WC-type molybdenum mononitride (P-6m2, #187), rhodium dissolved at low concentration by r2SCAN (remark: it replaces Mo) -> enthalpy of dissolution per solute atom at saturation 1.74 eV, ΔV 1.9 Å³ per solute atom
Ba<sub>2</sub>Sb<sub>2</sub>Zn (Ibam, #72), Ba<sub>Zn</sub>, in the growth regime where the defect forms most readily by r2SCAN+rVV10 with HSE06 band edges -> midgap formation energy 1.82 eV